Simulation summary

[revTPSS] Zr3TiRe8 (space group P3m1, trigonal) (remark: doubtful: it includes the strain energy of another functional's geometry): energy relative to the composition-weighted average of ZrRe2 and TiRe2 in their P63/mmc forms = 3.768 meV/atom
[revTPSS] ZrTiRe4 (space group P63mc) (remark: doubtful: it includes the strain energy of another functional's geometry): energy relative to the composition-weighted average of ZrRe2 and TiRe2 in their P63/mmc forms = 4.455 meV/atom